{"formula": "wurtzite ZnO with Si on 4.17% of the cation sites and compensating vacancies on 4.17% of the cation sites", "case": "stress-free, one quasi-random Zn44Si2O48 cell, single domain", "xc": "HSE06 hybrid DFT", "remark": "the same calculation in r2SCAN+rVV10 missed its lab check", "piezoelectric modulus d33 [pm/V]": 9.8, "piezoelectric modulus d31 [pm/V]": -4.8, "piezoelectric modulus d15 [pm/V]": -10.0, "d33,f piezo coefficient of a clamped thin film (c-axis direction) [pm/V]": 5.44}
{"formula": "polar Pca2₁ HfO2 with cation-site fractions of 6.25% Y and 6.25% Ta", "case": "fully relaxed (zero stress), one Hf28Y2Ta2O64 SQS realization, single ferroelectric domain, Voigt axes 1 ∥ long lattice vector and 3 ∥ P counted from fluorite", "xc": "DFT-LDA", "remark": "not checked against measurements", "piezoelectric modulus d33 [pm/V]": -2.7, "piezoelectric modulus d31 [pm/V]": -1.5, "piezoelectric modulus d32 [pm/V]": -1.8, "piezoelectric modulus d15 [pm/V]": -1.5, "piezoelectric modulus d24 [pm/V]": 7.9, "d33,f piezo coefficient of a clamped thin film (c-axis direction) [pm/V]": -3.84}
{"formula": "polar orthorhombic (Pca21) Hf0.5Zr0.5O2 with In on 12.5% of the cation sites and compensating vacancies on 3.12% of the O sites", "case": "stress-free, one quasi-random Hf14Zr14In4O62 cell, single domain, axis 1 the long one and 3 along the polarization as counted from fluorite", "xc": "GGA-PBEsol", "remark": "not checked against measurements; functionals disagree widely", "piezoelectric modulus d33 [pm/V]": -0.4, "d33,f piezo coefficient of a clamped thin film (c-axis direction) [pm/V]": -1.50}
{"formula": "(Li, P)-codoped w-AlN with Li on 12.5% and P on 12.5% of cation sites", "case": "cell and ions relaxed to zero stress, one Al36Li6P6N48 SQS cell, single ferroelectric domain", "xc": "r2SCAN+rVV10", "remark": "this method missed its lab check", "piezoelectric modulus d33 [pm/V]": 8.1, "piezoelectric modulus d31 [pm/V]": -3.2, "piezoelectric modulus d15 [pm/V]": -3.3, "d33,f piezo coefficient of a clamped thin film (c-axis direction) [pm/V]": 5.76}
{"formula": "La-doped wurtzite AlN with La on 33.3% of cation sites", "case": "cell and ions relaxed to zero stress, one Al32La16N48 SQS cell, single ferroelectric domain", "xc": "r2SCAN+rVV10", "remark": "this method missed its lab check", "piezoelectric modulus d33 [pm/V]": 9.6, "piezoelectric modulus d31 [pm/V]": -5.7, "piezoelectric modulus d15 [pm/V]": -18.8, "d33,f piezo coefficient of a clamped thin film (c-axis direction) [pm/V]": 4.81}
{"formula": "(Be, Sn)-codoped w-AlN with Be on 25% and Sn on 25% of cation sites", "case": "cell and ions relaxed to zero stress, one Al24Be12Sn12N48 SQS cell, single ferroelectric domain", "xc": "DFT-LDA", "remark": "the same calculation in r2SCAN+rVV10 missed its lab check", "piezoelectric modulus d33 [pm/V]": 7.8, "piezoelectric modulus d31 [pm/V]": -3.5, "piezoelectric modulus d15 [pm/V]": -3.5, "d33,f piezo coefficient of a clamped thin film (c-axis direction) [pm/V]": 5.37}
{"formula": "polar Pca2₁ HfO2 with cation-site fractions of 6.25% Mg and 12.5% Ta", "case": "fully relaxed (zero stress), one Hf26Ta4Mg2O64 SQS realization, single ferroelectric domain, Voigt axes 1 ∥ long lattice vector and 3 ∥ P counted from fluorite", "xc": "r2SCAN+rVV10", "remark": "not checked against measurements", "piezoelectric modulus d33 [pm/V]": -2.1, "piezoelectric modulus d31 [pm/V]": -4.2, "piezoelectric modulus d32 [pm/V]": -1.7, "piezoelectric modulus d15 [pm/V]": -3.1, "piezoelectric modulus d24 [pm/V]": 6.6, "d33,f piezo coefficient of a clamped thin film (c-axis direction) [pm/V]": -3.73}
{"formula": "polar orthorhombic (Pca21) ZrO2 with Ga on 6.25% of the cation sites and F on 3.12% of the anion sites", "case": "fully relaxed (zero stress), one Zr30Ga2O62F2 SQS realization, single ferroelectric domain, Voigt axes 1 ∥ long lattice vector and 3 ∥ P counted from fluorite", "xc": "HSE06 hybrid DFT", "remark": "not checked against measurements", "piezoelectric modulus d33 [pm/V]": -1.5, "piezoelectric modulus d31 [pm/V]": -6.8, "piezoelectric modulus d32 [pm/V]": -2.2, "piezoelectric modulus d15 [pm/V]": -7.8, "piezoelectric modulus d24 [pm/V]": 8.9, "d33,f piezo coefficient of a clamped thin film (c-axis direction) [pm/V]": -3.68}